- dangling O bond (O bonded to only one Al) near the amorphous Al2O3/single-layer MoS2 interface, 0.9 Å into the amorphous Al2O3 from interface 2, total charge 0, reaction: O-H + H′2 → O-H′ + HH′: HSE06+D3(BJ) (remark: one path at one site in one model; not checked against measurements) E_rel of the initial state (ref. charge-neutral passivated site alone and free H2) -0.03 eV, transition-state energy relative to the isolated neutral passivated site and gas-phase H2 1.69 eV, energy of the final state with respect to the neutral passivated site alone and a free H2 molecule -0.03 eV